DFT results

potassium hexafluorophosphate (#148) by optB88-vdW → calculated E_g (direct) 7.566 eV
Sn4GeS4Se6 (P3m1), +3.6% uniaxial strain along [0001], other dimensions held by r2SCAN+D3(BJ) → calculated E_g (direct) 0.638 eV
PbCdF4 (P4/mmm), at 5 GPa by DFT-PBEsol → calculated E_g (direct) 3.630 eV
Sn4Se3SC4N4F4 (Pm), +1.5% biaxial strain in the (001) plane by GW (G0W0 from PBEsol) → calculated E_g (direct) 4.199 eV